Simulation summary

| Formula | Case | Functional | Remark | Result |
|---|---|---|---|---|
| polar orthorhombic (Pca21) ZrO2 with uncompensated vacancies on 1.56% of the O sites | clamped to the polar phase's (111) plane at +2% biaxial strain, in its own lowest orientation, Zr32O63 cell | HSE06 on r²SCAN+rVV10 geometries | not checked against measurements | calculated band gap Eg (counting any defect levels) 2.19 eV |
| layered hexagonal (held flat) GaN with Dy on 4.17% of the cation sites | stress-free, one quasi-random Ga46Dy2N48 cell | HSE06 on r²SCAN+rVV10 geometries | this method missed its lab check; 4f levels left out | calculated band gap Eg (counting any defect levels) 2.63 eV |
| magnesium-doped Hf0.75Zr0.25O2, antipolar orthorhombic phase (Pbca), 3.12% of cation sites doped, 1.56% of oxygen sites vacant as compensation | relaxed lattice parameters and positions (zero stress), one Hf23Zr8MgO63 SQS, no configurational averaging | DFT-PBEsol | not checked against measurements | calculated band gap Eg (counting any defect levels) 3.86 eV |
| polar orthorhombic (Pca21) Hf0.5Zr0.5O2 with Ge on 3.12% of the cation sites and Ce on 3.12% of the cation sites | stress-free, one quasi-random Hf15Zr15GeCeO64 cell, uniform polarization reversal through the tetragonal structure | HSE06 on r²SCAN+rVV10 geometries | - | calculated band gap Eg (at the transition state) 4.09 eV |